crystal & system & method & remark & result \\
\hline
clean Pt(111) & surface Pt atom (bonded to H and 9 Pt, and to As of the adsorbate; 0.1 Å above the adsorbate-free surface's top heavy atom) beside reacted AsH3 (split into As (on Pt) and 3 × H (on Pt)), areal coverage of 0.94 per square nanometer & r²SCAN ΔSCF on r²SCAN+rVV10 geometries & its lab check passed, but had no case like this; other products may be lower & Pt 4f7/2 core-level binding energy relative to E$_{F}$ (calibrated against one experimental peak) 71.47 eV; Pt 4f7/2 core-level shift with respect to the substrate line 0.41 eV; Pt 4f7/2 initial-state shift vs. the substrate line 0.04 eV; Pt 4f7/2 XPS shift due to final-state effects, measured from the substrate's own peak 0.37 eV \\
clean Al(111) & Pt atom (in C8H13Pt; bonded to 7 C, and to Al of the surface) of the adsorbed product of the step Pt(MeCp)Me3 → Pt(MeCp)Me2* + Me*, areal coverage of 0.91 per square nanometer & PBEsol ΔSCF on r²SCAN+rVV10 geometries & its lab check passed, but had no case like this; its calibration, in a metal, may not carry over; the product may have lower forms; less sure for a transition metal in a compound & Pt 4f7/2 core-level binding energy relative to E$_{F}$ (calibrated against one experimental peak) 72.60 eV \\
clean Co(0001) & Pt atom (bonded to 7 C) of intact adsorbed Pt(MeCp)Me3, areal coverage of 1.19 per square nanometer & PBEsol ΔSCF on r²SCAN+rVV10 geometries & its lab check passed, but had no case like this; its calibration, in a metal, may not carry over; at best metastable, as a reacted form is lower; a charge-transfer final state, so the main line may lie higher; less sure for a transition metal in a compound & Pt 4f7/2 core-level binding energy relative to E$_{F}$ (calibrated against one experimental peak) 73.09 eV \\